First-principles data

CH3CHCHC adsorbed on the Si-terminated (10-11) surface of hexagonal MoSi2 by rev-vdW-DF2 -> nearest-neighbour C_ads–Si_surf distance 1.89 Å, nearest-neighbour C_ads–Mo_surf distance 2.42 Å, largest C-C bond length inside the adsorbate 1.52 Å, carbon–hydrogen bond length in the adsorbate 1.10 Å